We ran harmonic transition-state theory on RPBE//rev-vdW-DF2 on the dissociation of adsorbed AlH(CH3)2 into adsorbed Al(CH3)2 and adsorbed H on the Al-terminated (100) surface of RuAl precovered with 2.5 ethylcyclopentadienyl (EtCp) per nm² (surface cell area 1.61 nm²) (remark: the layer rearranges into a higher form than its reference, and a lower one may exist; the search may have missed a lower arrangement of the layer; the reactant is unbound in this method, so this means little) and found that its log10 k_fwd (s⁻¹) at 200 °C is -3.2, its log10 k_fwd (s⁻¹) at 300 °C is -0.3 and its log10 k_fwd (s⁻¹) at 400 °C is 1.8.
When tungsten carbide in P-6m2 (WC-type, (0001)[1-100] shear under a constant hydrostatic pressure of 8 GPa, other stress components relaxed, stress and strain relative to the hydrostatic state) is calculated with RPBE (remark: not checked against measurements), the ideal shear strength τ_max (first peak of true stress vs. strain) is 35.8 GPa and the engineering shear strain γ at the ideal shear strength is 15.7 %.
We ran GGA-PBEsol on randomly placed Sc atoms on Al sites in Sc2Al in P63/mmc (5.9 per 100 lattice sites, or 18% of the Al sites) and found that its electronic density of states at the Fermi energy, N(EF) is 1.2 states/(eV atom).
We ran ωB97X-D3(BJ) on the gas-phase abstraction Ru(Me-amd)2(CO)2 + OH → Ru(CH3NC(CH2)NCH3)(Me-amd)(CO)2 + H2O (Me-amd: N,N'-dimethylacetamidinate) and found that its Hirshfeld partial charge on the Ru atom of the first product is 0.42 e, its newly formed O–H bond distance in product 2 is 0.96 Å, its Mayer bond index for the O-H bond formed in the second product is 1.00 and its Hirshfeld charge at the O center of the second product is -0.33 e.